First-principles data

Formula	Space group	System	Theory	Remark	Surface energy [J/m²]
chalcopyrite CuGaSe2	I-42d	(110) surface, 7.9 Å film	GGA-PBEsol	-	0.4
ordered Hf0.75Zr0.25C	P4/mmm	(110) surface, d_slab = 6.9 Å	HSE	doubtful: it includes the strain energy of another functional's geometry	1.8
AgCu9	Cmmm	(100) surface, d_slab = 7.3 Å	MS-B86bl	doubtful: it includes the strain energy of another functional's geometry	1.5
V3W6Cr2	C2/m	(110) surface, 12.7 Å film	r2SCAN+rVV10	doubtful: it includes the strain energy of another functional's geometry	3.9
Y7Pd2Se2	Imm2	(010) surface, 22.7 Å film	HSE	doubtful: it includes the strain energy of another functional's geometry	1.4
Ni6In2C	Fm-3m	(111) surface, d_slab = 8.6 Å	r²SCAN	-	1.4
InAl2C	P63/mmc	(10-10) surface, 5.4 Å film	GGA-PBEsol	-	1.1
K2VBr6	Fm-3m	(111) surface, d_slab = 5.9 Å	BEEF-vdW	doubtful: it includes the strain energy of another functional's geometry	0.1
LaAgSb2	P4/nmm	(100) surface, d_slab = 6.6 Å	MACE-MPA-0 (machine-learned potential)	-	0.9
ZrTi4Ir	C2/m	(100) surface, d_slab = 16.1 Å	BEEF-vdW	doubtful: it includes the strain energy of another functional's geometry	2.4
HfPtCuIn	F-43m	(110) surface, 9.1 Å film	r²SCAN	-	1.6
YZr4N4	I4/m	(001) surface, d_slab = 6.8 Å	PET-OMAD-S (machine-learned potential)	-	1.5
L12 YbIn3	-	(111) surface, d_slab = 10.5 Å	LDA	doubtful: it includes the strain energy of another functional's geometry	0.8
TiPtGa	P63/mmc	(11-20) surface, 6.5 Å film	LDA	doubtful: it includes the strain energy of another functional's geometry	2.2
Ni3ZnAl2	P4/mmm	(110) surface, d_slab = 4.1 Å	r²SCAN	-	1.8
Sc2SiSe	Cmcm	(110) surface, d_slab = 7.6 Å	r2SCAN+SOC	-	1.6